Calculated properties

1. Ti<sub>2</sub>AlN [P6<sub>3</sub>/mmc], chlorine trapped by the titanium vacancy: RPBE on rescaled r²SCAN geometries (remark: not checked against measurements) log10 of the vacancy-to-host-atom ratio at which half of the chlorine is trapped at 100 °C -33.7, log10 of the vacancy-to-host-atom ratio at which half of the chlorine is trapped at 400 °C -19.2, log10 of the vacancy-to-host-atom ratio at which half of the chlorine is trapped at 800 °C -12.5
2. diamond cubic Si [Fd-3m], substitutional gallium atom neighboring a substitutional gold atom, charge 0, spin 1, about C3v symmetry, nucleus: Si with 4 Si at 2.35 to 2.36 Å, 5.94 Å from the atom with the most spin, mean of 6 alike: r²SCAN on HSE06 geometries (remark: the ground state is unsure; the isotropic part lacks core polarization) A<sub>iso</sub>(²⁹Si) -11.2 MHz, anisotropic ²⁹Si hyperfine constant b (A∥ = a + 2b) -2.24 MHz
3. rearranged form of bare monoclinic ZrO2(001), after replacing 0.9 O per nm² by 2 F each, reaction O(surface) + 2 HF(g) → 2 F(surface) + H2O(g), 1.07 nm² cell: RPBE//r²SCAN+rVV10 (remark: not checked against measurements; a rebuilt layer, which a real surface needn't reach) average reaction energy from zero to this coverage -2.46 eV
4. polar Pca2₁ phase of HfO<sub>2</sub> with 6.25 cat.% La and compensating vacancies on 1.56% of O sites, lattice-matched to the polar phase's (111) plane under 0% biaxial strain, own minimum-energy orientation, cation disorder from a single Hf<sub>30</sub>La<sub>2</sub>O<sub>63</sub> SQS: r²SCAN+rVV10 average Bader charge per La atom 2.14 e, average Bader charge per Hf atom 2.73 e, average Bader charge per O atom -1.37 e
5. the aqueous oxidation of the Si-Si bond of SiF2-Si on an edge of a ten-atom cage cut from silicon and capped with H, as on a (100) face (a cluster model of silicon) by H2O2 with HCl, 3 further explicit waters, etchant at 1 mol/L, its parts already together, multistep oxidation: LC-ωPBE-D3(BJ)/SMD//B3LYP-D4 (remark: this method missed its lab check) complexation free energy at 25 °C (reactant complex minus separated reactants) 30.2 kJ/mol, G<sub>rel</sub> of the intermediate (adduct, 25 °C, separated reactants as reference) 65.6 kJ/mol, Gibbs energy of the second transition state relative to the separated reactants (2 Si-O bonds form, Si-Si breaks, O-O breaks and H transfer, 25 °C) 85.9 kJ/mol, free energy of the product complex with respect to the isolated reactants at 25 °C -493.3 kJ/mol
6. second transition state in the aqueous oxidation of the Si-Si bond of SiF3-SiH2PH2 (a cluster model of phosphorus-doped silicon) by peracetic acid, 3 further explicit waters, etchant at 1 mol/L, multistep oxidation; at this point: 2 Si-O bonds form, Si-Si breaks and O-O breaks: ωB97M-V/SMD//B3LYP-D4 Wiberg bond order (WBO) of the silicon–silicon bond to the leaving group 0.66, IAO partial charge of the central Si 1.75 e, leaving Si atom charge (IAO) 0.34 e, Si-O WBO (bond being formed) 0.05
7. monoclinic HfO2 [P21/c], Ta on Hf's site next to Zr on Hf's site, charge 0, spin 1/2, about C1 symmetry, nucleus: Hf with 7 O at 2.04 to 2.26 Å, 3.29 Å from the atom with the most spin: PBEsol on HSE06 geometries net unpaired spin inside the atomic Voronoi polyhedron 0.002 electrons
8. amorphous indium gallium zinc oxide with an atomic ratio of In:Ga:Zn = 2:3:1, O atom (of a hydroxyl; neighbours Zn at 2.01 Å (which has 5 O), Ga at 2.16 Å (5 O), In at 2.31 Å (5 O); H at 0.967 Å; 0.97 Å from the defect) at interstitial H (charge -1; as a hydroxyl; nearest metals Zn at 2.4 Å, In at 2.5 Å, In at 2.5 Å, Ga at 2.7 Å and Ga at 2.7 Å): LAK on r²SCAN geometries (remark: such values missed their lab check; a learned potential made the glass; metals trap two of the electrons, and in HSE06 such forms are almost never as stable as charge +1) C_Q(¹⁷O) -7.10 MHz, EFG asymmetry parameter η 0.24
9. β-Si<sub>3</sub>N<sub>4</sub>(0001) functionalized with 6.0 NH<sub>2</sub> and 6.0 NH per square nanometer, reaction N-AlEt2* + NH3 + NH3 → N-AlEt(NH2)* + C2H6 + NH3 (co-reactant's ligand exchange; following N-H* + AlEt3 → N-AlEt2* + C2H6; the grafted Al is bonded to one N and two NH2 of the surface), cell area 1.50 nm²: HSE06-D3(BJ)//r²SCAN+rVV10 (remark: not checked against measurements) reaction energy after byproduct desorption, relative to the separated reactants -0.50 eV, net energy change from isolated reactants to isolated products at the most favorable site examined -1.18 eV, net energy change for adsorption plus surface reaction, starting from separated reactants and excluding product desorption -1.07 eV, ΔE<sub>des</sub> of both gas products 0.57 eV
10. pristine C54 TiSi<sub>2</sub>(001), surface Si atom (bonded to 4 Ti and Si, and to Zr of the adsorbate; 0.1 Å below the adsorbate-free surface's top heavy atom) beside intact adsorbed ZrCp(NMe2)3, 0.64 nm⁻² coverage: r²SCAN+rVV10 (remark: the thin slab distorts; the surface is metastable, as it has a lower form; at best metastable, as a reacted form is lower) min. Si-Ti bond distance 2.50 angstrom, d<sub>max</sub>(Si–Ti) 2.69 angstrom, Si-Si bond distance 2.50 angstrom, Si–Zr bond length to the adsorbate 2.78 angstrom
11. interstitial H near Si<sub>3</sub>N<sub>4</sub> on polar Al<sub>0.25</sub>Ga<sub>0.75</sub>N faces, Si<sub>3</sub>N<sub>4</sub> side of interface 2 between N-polar Al<sub>0.25</sub>Ga<sub>0.75</sub>N(000-1) and amorphous Si<sub>3</sub>N<sub>4</sub>, depth 0.1 Å, coordinated by 1 N in the +1 charge state and 1 Si in the -1 state: HSE (remark: one site in one model; the H stays a proton, with its electrons on the stack's own atoms) total spin moment in charge state 0 1 Bohr magnetons, d(H–N), shortest bond of the H atom, q = 0 1.023 angstrom, q<sub>IAO</sub>(H), charge state 0 0.30 e, largest atomic Hirshfeld spin population, on Si, charge state 0 0.44 Bohr magnetons
12. bare (0001) face of Ru, one impact of a neutral 75 eV Ar atom, normal incidence, impact line 0.77 Å from a top Ru atom and 1.30 Å from another Ru atom 2.0 Å below the top, slab at 0 K: r²SCAN molecular dynamics (remark: not checked against measurements; not converged with the k-mesh; one trajectory, not a mean) number of ruptured slab bonds left unhealed between the remaining atoms after relaxation 28, new-bond count of the slab between retained atoms, after relaxing 20
13. amorphous indium gallium zinc oxide with an atomic ratio of In:Ga:Zn = 5:1:6, O atom (bonded to 4 Zn at 1.88 to 2.01 Å), pristine, quenched model 6: HSE06 on r²SCAN geometries (remark: such values missed their lab check; a learned potential made the glass) C_Q(¹⁷O) 2.66 MHz
14. antiparallel bilayer of CdI2-type PbBr2 in AbC CbA stacking, sites labeled bottom to top, uppercase for anions and lowercase for cations: optB86b-vdW (remark: not checked against measurements; sensitive to the choice of valence shells) total energy minus that of the AbC AcB-stacked structure 86.11 meV per unit cell, vdW gap d<sub>vdW</sub> (atomic plane to atomic plane) 3.774 angstrom
15. Al2O3 on In0.5Ga0.5As(110), As atom (bonded to 1 Si at 2.42 Å, 1 Ga at 2.49 Å and 1 In at 2.67 Å; bonded to the added Si; 0.6 Å into the In0.5Ga0.5As from the interface) at a Ga dangling bond (backed by three As) with Si in place of the Ga (charge +1; spin moment 1 μB; 1.0 Å into the In0.5Ga0.5As from the interface) in a stack: r²SCAN ΔSCF on HSE06 geometries (remark: atoms' shifts narrowly missed their lab check; one small model of the interface; the alloy is an ordered stand-in; the mean of any spin-split line) As 3d core-level shift (CLS) from the mean binding energy inside the In<sub>0.5</sub>Ga<sub>0.5</sub>As in the absence of the defect 0.35 eV
16. splitting of Si(CH<sub>3</sub>)<sub>3</sub>-NHSiH<sub>3</sub> (model cluster for SiCN) at its Si–N bond by aqueous HF with two etchant molecules taking part, 3 extra explicit H2O, [preassociated etchant] = 1 M, associative mechanism: LC-ωPBE-D3(BJ)/SMD//B3LYP-D4 (remark: this method missed its lab check; in ωB97M-V/SMD it lies below a neighboring minimum, so is no barrier from that side) Gibbs energy of the Si–N cleavage transition state (TS2) at 25 °C measured from the reactants at infinite separation 18.1 kJ/mol
17. F-decorated O vacancy near the interface of amorphous La<sub>2</sub>O<sub>3</sub> on amorphous SiO<sub>2</sub>, depth in a-SiO<sub>2</sub> = 0.3 Å, relative to interface 1: HISS (remark: one site in one model; not checked against measurements) passivation reaction energy referenced to F<sub>2</sub> molecules, with the Fermi level at mid-gap of amorphous La<sub>2</sub>O<sub>3</sub> (negative = exothermic) -6.04 eV, energy of reaction for passivation from HF with 1/2 H<sub>2</sub> given off, Fermi energy at midgap of amorphous La<sub>2</sub>O<sub>3</sub> (negative = exothermic) -3.00 eV
18. the aqueous oxidation of the Si-H bond of SiH(GeH3)(OH)-H (a cluster model of SiGe) by peracetic acid, 3 further explicit waters, etchant at 1 mol/L, multistep oxidation: ωB97M-V/SMD//B3LYP-D4 (remark: this method missed its lab check) complexation free energy at 25 °C (reactant complex minus separated reactants) 18.4 kJ/mol, Gibbs free energy of the first intermediate (adduct) relative to the separated reactants at 25 °C 66.7 kJ/mol, ΔG of the second intermediate vs. separated reactants (adduct, 25 °C) 31.6 kJ/mol, Gibbs energy of the third transition state relative to the separated reactants (H-O forms, Si-H breaks, O-O breaks and 3 H transfers, 25 °C) 105.9 kJ/mol, free energy of the product complex with respect to the isolated reactants at 25 °C -431.0 kJ/mol
19. a Ga vacancy near the interface of HfO2 on GaAs(110), 3.3 Å into the GaAs from interface 2, the lower (110) face of GaAs against HfO2, at a site bonded to 4 As: HSE (remark: one site in one model) total spin moment in charge state +2 1 Bohr magnetons, smallest As-As interatomic distance across the vacant site (charge state +2) 2.46 angstrom, largest atomic Hirshfeld spin population, on As, charge state +2 0.33 Bohr magnetons
20. a-In-Zn-O (cation ratio In:Zn = 1:2), O atom (bonded to 4 Zn; 3.66 Å from the defect) at an O vacancy holding one H (charge +1; as H on metal; the missing O was bonded to 4 Zn; nearest metals Zn at 1.8 Å, Zn at 1.8 Å, Zn at 2.0 Å, Zn at 2.4 Å and Zn at 3.1 Å): LAK on r²SCAN geometries (remark: such values missed their lab check; a learned potential made the glass) C_Q(¹⁷O) 2.52 MHz
21. clean, distorted cubic TaN(100) surface, C atom (bonded to H and 2 C, and to Ta of the surface; C-C 1.49 Å, C-surface Ta 2.29 Å; one of 2 alike) of intact adsorbed benzene, 0.65 nm⁻² coverage: r²SCAN+rVV10 (remark: the thin slab distorts; the surface is metastable, as it has a lower form) d_C-H 1.09 angstrom, height above the topmost non-hydrogen atom of the adsorbate-free surface 1.6 angstrom
22. cleavage of the Si–N bond of the silicon nitride cluster model Si(OH)<sub>3</sub>-NH<sub>2</sub> by H<sub>3</sub>PO<sub>4</sub> in aqueous solution, 1 M etchant, no further explicit water, associative path: DLPNO-CCSD(T)/CBS//B3LYP-D4 plus ωB97M-V/SMD solvation (remark: this method missed its lab check; the change with temperature is unreliable; ωB97M-V's Si-N barriers are far below those from measured etch rates) per-bond log10 TST rate (rate in s⁻¹) for 1 M etchant at T = 80 °C 9.8, per-bond log10 TST rate (rate in s⁻¹) for 1 M etchant at T = 160 °C 10.6
23. an O vacancy with added 2 H near the interface of Al2O3 on GaN(0001), 2.7 Å into the amorphous Al2O3 from interface 1, the Ga face, (0001), of GaN against Al2O3: HSE (remark: one site in one model; a metastable level; the passivant doesn't stay bonded at the defect; the defect moves or rebonds away from this site; this method missed its lab check) +3/+2 CTL relative to the GaN VBM 0.17 eV
24. gaseous Al(CF3)Cl2, name: dichloro(trifluoromethyl)aluminium: G0W0@ωB97X-D3(BJ)//ωB97X-D3(BJ) (remark: not checked against measurements) E<sub>B</sub> of occupied level 8 (numbered from the HOMO, degenerate levels grouped) 15.8 eV, E<sub>B</sub> of occupied level 9 (numbered from the HOMO, degenerate levels grouped) 16.9 eV, E<sub>B</sub> of occupied level 10 (numbered from the HOMO, degenerate levels grouped) 19.6 eV, E<sub>B</sub> of occupied level 11 (numbered from the HOMO, degenerate levels grouped) 20.0 eV, E<sub>B</sub> of occupied level 12 (numbered from the HOMO, degenerate levels grouped) 23.4 eV, E<sub>B</sub> of occupied level 13 (numbered from the HOMO, degenerate levels grouped) 25.8 eV